Calculated properties

ordered Ga0.75Al0.25P0.5As0.5 (Fmm2, orthorhombic), (100)-plane biaxial strain: +1.5%, cell clamped out of plane
functional: HSE06
calculated smallest direct gap: 1.973 eV
energy relative to the unstrained cell: 5.424 meV/atom
mean in-plane stress, positive in tension: 2.274 GPa